At the r2SCAN+SOC level, PdO2F in C222_1 ((010) biaxial strain, ε = +3%) shows a mean density of states in a window of roughly ±0.2 eV centred on EF of 0.494 states/eV per atom, an energy relative to the unstrained structure of 9.083 meV/atom and an average in-plane stress (tensile positive) of 3.833 GPa.